When the (100) surface of RbCuO2 in C2/c (12.7 Å film) is calculated with PBEsol, the ionisation energy is 4.4 eV. We ran PBEsol+D3(BJ) on a (11-20)-oriented surface of ordered K0.5Na0.5GeAs in P3m1 (5.7 Å thick film) and found that its ionisation energy is 3.3 eV. When a (100)-oriented surface of δ-TaNO (7.8 Å thick film) is calculated with vdW-DF2, the ionisation energy is 6.7 eV. We ran r2SCAN on an isolated sheet of ZrHf2S4Se2 in C2 (3-layer) and found that its ionisation energy is 6.4 eV. We ran optPBE-vdW on a (010)-oriented surface of SnMg3SrN4 in Cm (3.4 Å thick film) and found that its ionisation energy is 3.8 eV. When a (11-20)-oriented surface of K6O2Se in P-31m (3.4 Å thick film) is calculated with PBEsol, the ionisation energy is 2.5 eV. When an isolated sheet of sodium hexachloropalladate(IV) is calculated with optB86b-vdW, the ionisation energy is 7.9 eV. We ran PBEsol on the (111) surface of Cs2MnBr6 in Fm-3m (12.2 Å film) and found that its ionisation energy is 5.9 eV. When an isolated sheet of ordered BiSbSe1.5Te1.5 is calculated with LAK, the ionisation energy is 5.4 eV. When the (11-20) surface of Ga5N2PAs2 in R3m (5.5 Å film) is calculated with HSEsol (remark: doubtful: the cell's symmetry or starting geometry may have kept it from a lower structure), the ionisation energy is 5.6 eV. When a (001)-oriented surface of SnCdTlKTe4 in I222 (12.7 Å thick film) is calculated with PBEsol, the ionisation energy is 5.4 eV. We ran LDA on an isolated sheet of AlSiTe in R-3m (2-layer) and found that its ionisation energy is 4.7 eV. When a (001)-oriented surface of orthorhombic calcium zirconate in Pnma (8.3 Å thick film) is calculated with PBEsol, the ionisation energy is 5.9 eV. We ran HSE06+D3 on a sheet of PtSe2Br2 in C2/m (1 layer) and found that its ionisation energy is 6.4 eV. When a (100)-oriented surface of HfCs2Cl4Br2 in C2/m (19.1 Å thick film) is calculated with TM, the ionisation energy is 6.1 eV. When an isolated sheet of SiSbTe3 in R-3 (1-layer) is calculated with vdW-DF2, the ionisation energy is 5.1 eV. We ran HLE16 on a (11-20)-oriented surface of BiKSe2 in R3m (4.2 Å thick film) and found that its ionisation energy is 5.7 eV. We ran HSE06 on an isolated sheet of InSiTe3 and found that its ionisation energy is 5.7 eV. We ran HSE06 on the (001) surface of Hf2TiO6 in P42/mnm (4.7 Å film) and found that its ionisation energy is 5.0 eV. When a (001)-oriented surface of YSeO3F in P2_1/c (3.5 Å thick film) is calculated with HSE06, the ionisation energy is 8.4 eV. We ran LDA on a (100)-oriented surface of HgSnS2 in P-1 (7.5 Å thick film) (remark: doubtful: this method may have relaxed the cell to another structure than the given one) and found that its ionisation energy is 5.4 eV. When a (001)-oriented surface of cadmium metagermanate in C2/c (7.9 Å thick film) is calculated with LDA, the ionisation energy is 6.8 eV. We ran HSE06 on an isolated sheet of CoAuF6 and found that its ionisation energy is 10.4 eV. When an isolated sheet of SnZrS4 in C2/m (2-layer) is calculated with r2SCAN+rVV10, the ionisation energy is 7.0 eV.